Computed values

The Cu_Ga-Hᵢ associate in zinc blende GaAs (space group F4̄3m, cubic) (charge -1, C3v symmetry, local vibrational mode: the highest of 2, mainly a stretch of As-H) was studied in DFT-r2SCAN, where its proportion of the vibrational mode's kinetic energy localised on the hydrogen of the defect equals 0.99 and its tilt of the defect H atom's oscillation direction away from ⟨111⟩ equals 0 °.